Calculated properties

compound	symmetry	functional	remark	result
ReTa2W2	I4mm, no. 107	optB88-vdW	doubtful: it includes the strain energy of another functional's geometry	formation enthalpy -0.19 eV atom⁻¹
fluorite-type PtSn2	-	DFT-HSE06	-	electronic DOS in a window of about ±0.2 eV centered on the Fermi energy 0.271 states/eV per atom; average Fermi velocity 10.62 10⁵ m/s
HgMg2N2	I4/mmm, no. 139	r2SCAN-L	-	volume 12.9 Å³/atom
Al6As5P	P3m1, no. 156	DFT-r2SCAN	without LO-TO splitting	highest-frequency Γ mode without LO–TO splitting 444 cm^-1